r2SCAN run on 2H-tungsten diselenide (#194), hydrogen interstitial complexed with a rhenium atom occupying a tungsten lattice site, 2H phase, at the experimental lattice parameters, q = 0 (remark: such values missed their lab check, which had only other elements) finished: ΔE_B(Se 3d) relative to the perfect crystal (initial state, mean of 4 atoms 2.2 Å from the defect centre) = -0.02 eV, ΔE_B(W 4f) relative to the perfect crystal (initial state, mean of 2 atoms 2.6 Å from the defect centre) = 0.13 eV, ΔE_B(W 4f) relative to the perfect crystal (initial state, mean of 2 atoms 3.4 Å from the defect centre) = 0.08 eV, ΔE_B(Se 3d) relative to the perfect crystal (initial state, mean of 2 atoms 3.4 Å from the defect centre) = 0.02 eV, ΔE_B(Se 3d) relative to the perfect crystal (initial state, mean of 2 atoms 3.5 Å from the defect centre) = 0.16 eV, ΔE_B(W 4f) relative to the perfect crystal (initial state, mean of 2 atoms 4.1 Å from the defect centre) = -0.01 eV